First-principles data

compound	space group	case	theory	nearest-neighbor distance averaged over all atoms [angstrom]	avg. NN distance at the Pd site (6 neighbors) [angstrom]
PdZnPb2O6	R3	on the lattice of CuZnPb2O6	PBE	2.074	2.030